Calculated properties

Task: estimate the DFT (PBEsol) result for Ge incorporated on the Si sublattice in CoAl6Si2 (#189) (16.7% Ge doping).
Answer: N(E) within ~0.4 eV of E_F 0.262 states/eV per atom

Task: estimate the MEAM (force field) result for a (10-10)-oriented PtNi5 surface (#164) (8.9 Å thin film).
Answer: surface energy γ 1.74 J/m^2

Q: What does hybrid DFT (HSE06) give for a neutral Zn-on-Ge antisite (4-fold site) in Ba2ZnGa4Ge3 (#115) (30-atom simulation cell, with respect to the elemental phases) (remark: doubtful: it includes the strain energy of another functional's geometry)?
A: The E_f is -0.16 eV.

Task: estimate the hybrid DFT (HSE06) result for the (110) surface of WCu4Al3 (P4/mmm) (9.7 Å film).
Answer: calculated energy band gap 0.00 eV